| Formula | Symmetry | System | Method | Result |
|---|---|---|---|---|
| Ga2InP3 (gallium indium phosphide) | P3m1 | -2.25% biaxial strain in the (0001) plane | GGA-PBEsol | calculated direct band gap 0.980 eV |
| NiVTe4 (nickel vanadium telluride) | P21/m | +1.2% uniaxial strain along [010] | GGA-PBEsol | D(E) averaged from about 0.4 eV below to about 0.4 eV above E_F 0.617 states/eV per atom; ΔE vs. the undeformed cell 0.422 meV atom⁻¹; applied uniaxial stress (σ > 0 for tension) 0.507 GPa |